Computed values

Q: What does vdW-DF give for Sn$_{2}$Si$_{3}$Ge$_{5}$ (I$\bar{4}$m2, no. 119) ((001)-plane biaxial strain: -1.2%)?
A: The mean in-plane stress, positive in tension is -1.259 GPa.

Task: estimate the DFT (PBE) result for BaCaLuAsO$_{6}$ (P4$_{2}$/mmc, no. 131) ((001)-plane biaxial strain: -1%).
Answer: mean in-plane stress, positive in tension -3.345 GPa

Q: What does DFT (PBE) give for Ge$_{4}$Si (Imma, no. 74) ((010)-plane biaxial strain: -1.5%)?
A: The mean in-plane stress, positive in tension is -2.458 GPa.

Q: What does DFT (r2SCAN) give for Pt$_{3}$GeSi (Cmcm, no. 63) ((001) plane strained biaxially by -3%, remaining dimensions unchanged)?
A: The mean in-plane stress, positive in tension is -14.86 GPa.